Calculated properties

crystal, space group, system, functional, remark, result
gallium antimonide (GaSb), #216, "substitutional P on the Sb site at the Sb-core 30° Shockley partial, Burgers vector 1/6⟨112⟩, line along ⟨110⟩, glide plane (111), core structure: glide set, with its core atoms paired along the line, one defect per 17.3 Å of line", dielectric-dependent r²SCAN hybrid on r²SCAN geometries, the same calculation in r2SCAN missed its lab check in Si; an electronic state is unsure, binding energy to the dislocation in charge state 0 (positive = attractive) 0.28 eV
Ge, Fd-3m, "Pd on Ge's site at the 90° Shockley partial, Burgers vector 1/6⟨112⟩, line along ⟨110⟩, glide plane (111), core structure: glide set, with the double-period reconstruction, one defect per 16.1 Å of line", r2SCAN, this method missed its lab check in Si, "defect–dislocation binding energy at midgap E_F, q = -2 at the core and q = 0 in the bulk, positive for attraction 0.98 eV; binding energy to the dislocation in charge state 0 (positive = attractive) 0.94 eV; binding energy to the dislocation in charge state -1 (positive = attractive) 1.12 eV"
silicon (Si), #227, "Hf_Si at the extrinsic Frank partial, Burgers vector 1/3⟨111⟩, line along ⟨110⟩, fault plane (111), core structure: 5/7 ring, with every atom fourfold, one defect per 15.4 Å of line", dielectric-dependent r²SCAN hybrid on r²SCAN geometries, the same calculation in r2SCAN missed its lab check, binding energy to the dislocation in charge state 0 (positive = attractive) 2.15 eV
niobium (Nb), #229, "substitutional Mg on the Nb site at the 1/2⟨111⟩ screw dislocation, Burgers vector 1/2⟨111⟩, line along ⟨111⟩, one defect per 8.5 Å of line", r²SCAN on PBEsol geometries, this method missed its lab check in other metals, "defect–dislocation interaction energy, with attraction counted as positive 0.01 eV"
SiC, F-43m, "As on Si's site at the C core of the Lomer edge dislocation, Burgers vector 1/2⟨110⟩, line along ⟨110⟩, glide plane (001), core structure: 5/7 ring, one defect per 12.3 Å of line", HSE06 on r²SCAN geometries, the same calculation in r2SCAN missed its lab check in Si; the crystal between the cell's cores is strongly sheared, "defect–dislocation interaction energy, attraction counted as positive, Fermi energy 0.34 eV above the valence band edge 0.08 eV; defect–dislocation interaction energy, attraction counted as positive, Fermi energy 2.18 eV above the valence band edge 0.08 eV"
GaN, P63mc, "Ca on Ga's site at the threading edge (a-type) dislocation, Burgers vector 1/3⟨11-20⟩, line along [0001], glide plane (1-100), core structure: 5/7 ring, one defect per 10.4 Å of line", r2SCAN, this method missed its lab check in Si, "defect–dislocation interaction energy, attraction counted as positive, Fermi energy 1.14 eV above the valence band edge 2.16 eV; defect–dislocation interaction energy, attraction counted as positive, Fermi energy 1.99 eV above the valence band edge 2.03 eV"
C, Fd-3m, "Ge on C's site at the Frank partial of interstitial type, Burgers vector 1/3⟨111⟩, line along ⟨110⟩, fault plane (111), core structure: 5/7 ring, with every atom fourfold, one defect per 10.1 Å of line", HSE06 on r²SCAN geometries, the same calculation in r2SCAN missed its lab check in Si, binding energy to the dislocation in charge state 0 (positive = attractive) 4.02 eV
AlAs, F-43m, "Mg on Al's site at the As core of the 90° Shockley partial, Burgers vector 1/6⟨112⟩, line along ⟨110⟩, glide plane (111), core structure: glide set, with the double-period reconstruction, one defect per 16.1 Å of line", r2SCAN, "this method missed its lab check in Si; includes the potential of a charged line, which depends on the cell", "defect–dislocation interaction energy, attraction counted as positive, Fermi energy 0.78 eV above the valence band edge 0.80 eV; defect–dislocation interaction energy, attraction counted as positive, Fermi energy 1.18 eV above the valence band edge 0.80 eV"
Ta, Im-3m, "interstitial B at the 1/2⟨111⟩ 71° mixed dislocation, Burgers vector 1/2⟨111⟩, line along ⟨111⟩, glide plane (110), one defect per 8.5 Å of line", RPBE on PBEsol geometries, the same calculation in r2SCAN missed its lab check, "defect–dislocation interaction energy, with attraction counted as positive 0.89 eV"
aluminum antimonide (AlSb), #216, "substitutional Ga on the Al site at the Al-core 90° Shockley partial, Burgers vector 1/6⟨112⟩, line along ⟨110⟩, glide plane (111), core structure: glide set, with the double-period reconstruction, one defect per 17.5 Å of line", r2SCAN, this method missed its lab check in Si, "defect–dislocation interaction energy, attraction counted as positive, Fermi energy 0.31 eV above the valence band edge 0.23 eV; defect–dislocation interaction energy, attraction counted as positive, Fermi energy 0.85 eV above the valence band edge 0.23 eV"
gallium phosphide (GaP), #216, "P-site C at the P core of the 90° Lomer dislocation, Burgers vector 1/2⟨110⟩, line along ⟨110⟩, glide plane (001), core structure: 5/7 ring, one defect per 15.4 Å of line", r2SCAN, "this method missed its lab check in Si; includes the potential of a charged line, which depends on the cell; the crystal between the cell's cores is strongly sheared", "defect–dislocation interaction energy, attraction counted as positive, Fermi energy 0.34 eV above the valence band edge 1.30 eV; defect–dislocation interaction energy, attraction counted as positive, Fermi energy 1.14 eV above the valence band edge 1.30 eV"
iridium (Ir), #225, "substitutional W on the Ir site at the 1/2⟨110⟩ 60° dislocation, Burgers vector 1/2⟨110⟩, line along ⟨110⟩, glide plane (111), one defect per 8.1 Å of line", RPBE on PBEsol geometries, the same calculation in r2SCAN missed its lab check in other metals, "defect–dislocation interaction energy, with attraction counted as positive 0.39 eV"
Pt, Fm-3m, "W on Pt's site at the 1/2⟨110⟩ 60° dislocation, Burgers vector 1/2⟨110⟩, line along ⟨110⟩, glide plane (111), one defect per 8.3 Å of line", r²SCAN on PBEsol geometries, "this method missed its lab check in other metals; only the best place tried, as it's hardly bound or is repelled", "defect–dislocation interaction energy, with attraction counted as positive -0.01 eV"
gallium arsenide (GaAs), #216, "O substituting for As at the As-core 60° perfect dislocation, Burgers vector 1/2⟨110⟩, line along ⟨110⟩, glide plane (111), core structure: glide set, with a 5/7 ring and a single period, one defect per 16.0 Å of line", r2SCAN, "this method missed its lab check in Si; the core shifts or is rebuilt, so it depends on the defects' spacing", binding energy to the dislocation in charge state 0 (positive = attractive) 1.94 eV
aluminum (Al), #225, "substitutional Zr on the Al site at the 1/2⟨110⟩ edge dislocation, Burgers vector 1/2⟨110⟩, line along ⟨112⟩, glide plane (111), one defect per 9.8 Å of line", RPBE on PBEsol geometries, the same calculation in r2SCAN missed its lab check, "defect–dislocation interaction energy, with attraction counted as positive 0.22 eV"
indium phosphide (InP), #216, "In-site Cu at the In core of the 90° Lomer dislocation, Burgers vector 1/2⟨110⟩, line along ⟨110⟩, glide plane (001), core structure: 5/7 ring, one defect per 16.7 Å of line", dielectric-dependent r²SCAN hybrid on r²SCAN geometries, "the same calculation in r2SCAN missed its lab check in Si; may be much too strong, as the cell's other dislocations add to the shear; includes the potential of a charged line, which depends on the cell; the crystal between the cell's cores is strongly sheared", "defect–dislocation binding energy at midgap E_F, q = +1 at the core and q = -2 in the bulk, positive for attraction 1.00 eV"
Mo, Im-3m, "Ni on Mo's site at the ⟨100⟩ edge dislocation, Burgers vector ⟨100⟩, line along ⟨011⟩, glide plane (011), one defect per 8.9 Å of line", r²SCAN on PBEsol geometries, this method missed its lab check in other metals, "defect–dislocation interaction energy, with attraction counted as positive 2.11 eV"
aluminum nitride (AlN), #186, "Ge replacing Al at a screw-type threading dislocation with a c-type Burgers vector, Burgers vector [0001], line along [0001], lowest core structure found, one defect per 10.0 Å of line", HSE06 on r²SCAN geometries, the same calculation in r2SCAN missed its lab check in Si, "defect–dislocation interaction energy, attraction counted as positive, Fermi energy 1.8 eV above the valence band edge 0.38 eV; defect–dislocation interaction energy, attraction counted as positive, Fermi energy 3.94 eV above the valence band edge 2.50 eV"